Compound & Case & Functional & Remark & Result \\
\hline
the aqueous cleavage of the Si-Si bond of SiH2(OH)-Si(OH)3 (a cluster model of silicon) by HF & 3 further explicit waters, etchant at 1 mol/L, associative path & ωB97M-V/C-PCM//B3LYP-D4 & this method missed its lab check; the change with temperature is unreliable & log10 of the Eyring rate per bond in s⁻¹ (80 °C, 1 mol/L of etchant) -1.2 \\
the aqueous cleavage of the Si-O bond of Si(CH3)(OCH3)(CH2OC(O)(C(CH3)(=CH2)))-OCH3 by acid hydrolysis with H3O⁺ & 3 further explicit waters, etchant at 1 mol/L, associative path & PBE0-D3(BJ)/SMD//B3LYP-D4 & this method missed its lab check; the change with temperature is unreliable; probably too high, as the hydronium must stay beside the bond & log10 of the Eyring rate per bond in s⁻¹ (80 °C, 1 mol/L of etchant) 1.3; log10 of the Eyring rate per bond in s⁻¹ (160 °C, 1 mol/L of etchant) 1.4 \\